Computed values

With PBEsol, we obtain for Ge substituting for Sn in Ba2Ir2SnSi (P4mm) (1 in 4) a substitution energy E_sub of -0.6 eV.
Calculations on a substitutional zirconium impurity at the vanadium site in TiVMo₆ intermetallic (P4/mmm) (1 out of 4) with r2SCAN+D3(BJ)-ATM yield a substitution energy E_sub of 0.7 eV.
Calculations on a substitutional silver impurity at the indium site (8-fold site) in In₁₀Sn₄Bi intermetallic (I4/m) (1 out of 20) with PET-MAD-S 1.6 (machine-learned potential) yield a substitution energy E_sub of 0.3 eV.
Calculations on a substitutional rhenium impurity at the manganese site in LaYMn₄Si₄ (lanthanum yttrium manganese silicide) (P4/mmm) (1 out of 12) with PBEsol yield a substitution energy E_sub of 0.3 eV.
With r2SCAN+rVV10, we obtain for Sb substituting for Ge (site 1 of 4) in Ni6PtGe4 (P3m1) (1 in 12) a substitution energy E_sub of -0.2 eV.
With PBEsol, we obtain for a substitutional sulfur impurity at the boron site (10-fold site) in Mo₅B₃ (molybdenum boride) (Fmmm) (1 out of 12) a substitution energy E_sub of 0.6 eV.
Calculations on Co substituting for Ru (14-fold site) in Ru3AuAl4 (Pmmm) (1 in 12) with r2SCAN+rVV10 yield a substitution energy E_sub of 0.9 eV.
With r2SCAN, we obtain for a substitutional chlorine impurity at the oxygen site (site 11 of 14) in lanthanum disilicate (La₂Si₂O₇) (P1) (1 out of 28) a substitution energy E_sub of 5.8 eV.
With optB88-vdW, we obtain for a substitutional cadmium impurity at the platinum site in NbPt₂ intermetallic (Immm) (1 out of 18) (remark: doubtful: it includes the strain energy of another functional's geometry) a substitution energy E_sub of 1.2 eV.
With r2SCAN, we obtain for a substitutional nitrogen impurity at the germanium site (site 1 of 6) in SnGe₃Si (Cm) (1 out of 18) a substitution energy E_sub of 1.6 eV.
With PBEsol, we obtain for a substitutional chlorine impurity at the tellurium site in CuSbTe (P2₁3) (1 out of 8) a substitution energy E_sub of -0.1 eV.
Calculations on a substitutional mercury impurity at the gallium site in GaTi₄C₂S (P6̄m2) (1 out of 4) with vdW-DF2 (remark: doubtful: it includes the strain energy of another functional's geometry) yield a substitution energy E_sub of 0.5 eV.
With HSE06, we obtain for Si substituting for P in a sheet of GeP (1 in 24) (remark: doubtful: a missing or small moment may come from starting with too little spin, or none) a substitution energy E_sub of 1.8 eV.
Calculations on Bi substituting for Si (4-fold site) in Y2Ni4AlSi3 (C222) (1 in 9) with r2SCAN yield a substitution energy E_sub of 1.9 eV.
Calculations on Br substituting for I (next to 1 Ca and 2 Sr) in SrCaI4 (P2/m) (1 in 16) with rVV10 yield a substitution energy E_sub of -0.5 eV.
Calculations on a substitutional bromine impurity at the chlorine site in a sheet of GaTaOCl₄ (1 out of 16) with HSE06 yield a substitution energy E_sub of 0.4 eV.